Calculated properties

When a neutral N vacancy (VN) (site 3 of 3) in In6N5As (Cm, #8) (36-atom cell, chemical potentials of the pure elements) is calculated with MS0 (remark: doubtful: it includes the strain energy of another functional's geometry), the formation enthalpy is 0.72 eV.